First-principles data

formula & space group & system & measured & theory & formation energy [eV atom⁻¹] \\
\hline
CeIr$_{3}$B$_{2}$ (cerium iridium boride) & P6/mmm & - & - & DFT (PBE) & -0.7 \\
Sr2Ni2GeN & Immm & - & - & DFT (r2SCAN) & -0.6 \\
TaAl$_{2}$ intermetallic & P6/mmm & - & - & DFT (r2SCAN) & -0.2 \\
Sr$_{3}$Mg$_{4}$Zn$_{2}$N$_{6}$ (strontium magnesium zinc nitride) & P-3m1 & - & - & DFT (r2SCAN) & -0.7 \\
K2NiAs2 & I41/amd & - & - & DFT (PBE) & -0.3 \\
URhSi & Pnma & - & - & DFT (r2SCAN) & -0.8 \\
RbAgHgO$_{2}$ (rubidium silver mercury oxide) & C2/c & spin polarization neglected & - & r2SCAN+rVV10 & -0.8 \\
CaPtZn intermetallic & F-43m & - & - & DFT (r2SCAN) & -0.6 \\
NiMnCl$_{6}$ (nickel manganese chloride) & R-3 & - & - & DFT (r2SCAN) & -1.0 \\
wurtzite GaP & - & - & GaP (cubic, F-43m): formation enthalpy = -102 kJ/mol, or -0.529 eV/atom & r2SCANh & -0.5 \\
Pa$_{2}$O$_{4}$Se & R-3m & - & - & DFT (r2SCAN) & -3.4 \\
ArKTeF7 & Cmcm & - & - & DFT (r2SCAN) & -2.1 \\
RbNiWCl$_{6}$ (rubidium nickel tungsten chloride) & P-6m2 & - & - & r2SCAN+U+rVV10 & -1.3 \\
Heusler ScCu$_{2}$Al & - & - & - & DFT (PBE) & -0.4 \\
TiSiO$_{4}$ & Imm2 & - & - & hybrid DFT (HSE06) & -3.0 \\
CoBe$_{4}$C (cobalt beryllium carbide) & Cmcm & - & - & DFT (r2SCAN) & -0.2 \\